Computed values

Formula, Theory, Remark, Activation barrier from the separately adsorbed reactants [eV]
surface step HCOOH* + O* → HCOO* + OH* on the (110) face of molybdenum, RPBE//rev-vdW-DF2, -, 0.33
surface step CHCHC(C)O* + O* → CCHC(C)O* + OH* on the (10-15) face of ruthenium, rev-vdW-DF2, this method missed its lab check, 1.29